DFT results

Calculations on polar orthorhombic (Pca21) HfO2 with Al on 3.12% of the cation sites and P on 3.12% of the cation sites (stress-free, one quasi-random Hf30AlPO64 cell, single domain, axis 1 the long one and 3 along the polarization as counted from fluorite) with r²SCAN+rVV10 (remark: not checked against measurements; a more distorted form of the stress-free polar phase is lower) yield a piezoelectric constant e33 of -1.44 C m⁻², a piezoelectric constant e31 of -2.15 C m⁻², a piezoelectric constant e32 of -1.66 C m⁻², a piezoelectric constant e15 of -0.30 C m⁻² and a piezoelectric constant e24 of 0.73 C m⁻².

With r²SCAN-D4//ωB97X-D3(BJ), we obtain for the homogeneous gas reaction of RuCl2(CO)2 with N2O yielding RuOCl2(CO)2 and N2 by transfer of an oxygen atom (remark: the same calculation in ωB97M-V missed its lab check on transition metals' reaction enthalpies; spin-contaminated; a ground state's spin is unsure) a ΔH_rxn at 298 K of -36.2 kJ mol⁻¹.

With r2SCAN, we obtain for N on Si's site with added H near the interface of Si4O5N2 on Si(001) (2.1 Å into the Si from interface 1) (remark: one site in one model; one charge is only metastable; the passivant doesn't stay bonded at the defect; includes a wider rearrangement of the stack; the same calculation in HSE06 missed its lab check) a +1/0 trap level above the silicon valence band edge of -0.99 eV.

Calculations on the band of the Si-O stretch of OH bonded to Si (mixed with the bend of OH bonded to Si; antisymmetric Si-O stretch of OH bonded to Si; 5 modes per cell) at the reacting site before the step Si-O-H* + HfCl4 → Si-O-HfCl3* + HCl (earlier: SiCl4 binds at O-H and loses Cl as HCl, then H2O replaces the grafted group's Cl with OH, releasing HCl (three times)) on hydroxylated α-cristobalite SiO2(101) (single silanols, 4.9 OH/nm²) (1.6 nm² per periodic cell) with rev-vdW-DF2 (remark: such values missed their lab check in r2SCAN+rVV10) yield an ω_harm (intensity-weighted mean) of 888 cm-1.